When orthorhombic Al2InGaNSb3 (Amm2) is calculated with HISS+SOC, the volume is 27.1 Å³/atom.
When trigonal In6NP2As3 (P3m1) ((0001) plane strained biaxially by -2%) is calculated with GFN1-xTB (tight binding), the energy relative to the unstrained structure is 6.077 meV/atom and the direction-averaged in-plane stress σip (positive for tension) is -1.878 GPa.